Task: estimate the r2SCAN meta-GGA result for HfPd12In3 (space group P4/mmm, No. 123).
Answer: shear modulus 51.8 GPa, Young's modulus 141 GPa, Poisson ratio 0.36, density 11.7 g/cm³, hydrostatic bulk modulus 166 GPa and universal anisotropy index 1.6

Task: estimate the r2SCAN meta-GGA result for Hf4CuGa3 (space group Pmm2, No. 25).
Answer: shear modulus 65.9 GPa, Young's modulus 170 GPa, Poisson ratio 0.29, density 11.3 g/cm³, hydrostatic bulk modulus 133 GPa and universal anisotropy index 2.6

Task: estimate the r2SCAN meta-GGA result for Ti2MnSi3 (space group P6_3/mmc, No. 194).
Answer: shear modulus 113 GPa, Young's modulus 277 GPa, Poisson ratio 0.22, density 4.98 g/cm³, hydrostatic bulk modulus 168 GPa and universal anisotropy index 0.06

Q: What does r²SCAN+rVV10 give for C6H4O2N2 (space group P-1, No. 2)?
A: The shear modulus is 6.3 GPa, the Young's modulus is 16.2 GPa, the Poisson ratio is 0.29, the density is 1.62 g/cm³, the hydrostatic bulk modulus is 11.4 GPa and the universal anisotropy index is 6.6.

Task: estimate the r2SCAN meta-GGA result for MoCrCo2 (space group P4/mmm, No. 123).
Answer: shear modulus 103 GPa, Young's modulus 257 GPa, Poisson ratio 0.25, density 9.00 g/cm³, hydrostatic bulk modulus 166 GPa and universal anisotropy index 1.2

Q: What does r2SCAN meta-GGA give for TbCr4Al8 (space group I4/mmm, No. 139)?
A: The shear modulus is 86.4 GPa, the Young's modulus is 200 GPa, the Poisson ratio is 0.16, the density is 4.59 g/cm³, the hydrostatic bulk modulus is 97.6 GPa and the universal anisotropy index is 0.07.

Q: What does r2SCAN meta-GGA give for Ni2Si (space group P-62m)?
A: The shear modulus is 79.3 GPa, the Young's modulus is 212 GPa, the Poisson ratio is 0.34, the density is 7.51 g/cm³, the hydrostatic bulk modulus is 206 GPa and the universal anisotropy index is 1.4.
Experimentally, Ni2Si (Pbnm, Pnma) has a bulk modulus of 147 GPa (third-order Birch-Murnaghan fit to 75 GPa, X-ray diffraction). Experimentally, Ni2Si (Pnma) has a Young's modulus of 160.88 GPa and a density of 7.405 g/cm³ (X-ray).

Q: What does r2SCAN meta-GGA give for Y2Cu2Sn (space group Cmmm, No. 65)?
A: The shear modulus is 33.8 GPa, the Young's modulus is 88.7 GPa, the Poisson ratio is 0.31, the density is 6.63 g/cm³, the hydrostatic bulk modulus is 77.8 GPa and the universal anisotropy index is 0.61.

Task: estimate the r2SCAN meta-GGA result for HfTaGe (space group P4/nmm, No. 129).
Answer: shear modulus 69.2 GPa, Young's modulus 182 GPa, Poisson ratio 0.32, density 13.1 g/cm³, hydrostatic bulk modulus 168 GPa and universal anisotropy index 6.7

Q: What does r²SCAN+rVV10 give for V2Se (space group P4/nmm, No. 129)?
A: The shear modulus is 46.7 GPa, the Young's modulus is 116 GPa, the Poisson ratio is 0.24, the density is 6.30 g/cm³, the hydrostatic bulk modulus is 60.7 GPa and the universal anisotropy index is 5.3.

Q: What does r2SCAN meta-GGA give for Mn2Ga (space group Pnma, No. 62)?
A: The shear modulus is 53.3 GPa, the Young's modulus is 130 GPa, the Poisson ratio is 0.22, the density is 6.90 g/cm³, the hydrostatic bulk modulus is 76.2 GPa and the universal anisotropy index is 1.1.

Task: estimate the r2SCAN meta-GGA result for LiAc(CO3)2 (space group C2/c, No. 15).
Answer: shear modulus 35.4 GPa, Young's modulus 94.0 GPa, Poisson ratio 0.33, density 4.89 g/cm³, hydrostatic bulk modulus 88.7 GPa and universal anisotropy index 1.0